We ran PET-MAD-S 1.6 (machine-learned potential) on YIn2AlSb4 (#139) and found that its formation energy from the elements is -0.3 eV atom⁻¹.
We ran DFT-r2SCAN on scheelite-type BaWO4 (remark: doubtful) and found that its harmonic mean of the directional hole effective masses is 3.060 m₀.
When CsSnSb (#186) is calculated with DFT-PBEsol, the elastic stiffness coefficient c13 is 14.15 GPa, the elastic stiffness coefficient c33 is 37.17 GPa, the elastic stiffness coefficient c44 is 15.45 GPa, the Poisson's ratio from the Hill-averaged bulk and shear moduli is 0.264, the polycrystalline P-wave velocity is 2.795 km s⁻¹ and the speed of sound (shear waves, polycrystal) is 1.584 km s⁻¹.
We ran SCAN0 on Ca3In2O5Se (#123) and found that its computed band-gap energy is 3.0 eV.
We ran LAK on PdSiTe (#29) (remark: doubtful: the average over energy may be far from the value at the Fermi level itself, and can even change the other way) and found that its DOS within ~0.4 eV of E_F is 0.161 states/eV per atom.
We ran DFT-r2SCAN on Mo4Mn5CrNi2 (#12) (remark: doubtful: a missing or small moment may come from starting with too little spin, or none) and found that its formation energy from the elements is 0.2 eV atom⁻¹.
When Hf2Co7 (C2/m) is calculated with HSEsol, the DOS within ~0.2 eV of E_F is 0.382 states/eV per atom, the spin polarization near E_F is -22.15 % and the highest spin magnetic moment among all atomic sites is 1.898 Bohr magnetons.
We ran DFT-r2SCAN on MgSnN2 (#8) and found that its avg. NN distance at the Sn site (4 neighbors) is 2.083 Å.
When Ta3Ni (Pm-3n) is calculated with DFT-PBEsol, the bulk modulus B is 219 GPa.
When W3Hf2Ta3C8 (#10) is calculated with DFT-PBEsol (remark: without LO-TO splitting), the highest-frequency Γ mode without LO–TO splitting is 706 1/cm.
When Ni7PtSn8 (P-3m1) (-0.75% uniaxial strain along [1-100]) is calculated with DFT-r2SCAN, the a-axis length is 7.907 Å, the cell parameter along the c axis is 5.117 Å, the theoretical density is 9.271 g cm⁻³, the average nearest-neighbor distance ⟨d_NN⟩ is 2.570 Å, the shortest Ni nearest-neighbour distance is 2.558 Å and the d_max from Ni to its first coordination shell is 2.664 Å.
We ran DFT-PBEsol on CoPt2Ni3 (Pmmm) (at 4 GPa) and found that its computed band-gap energy is 0.0 eV.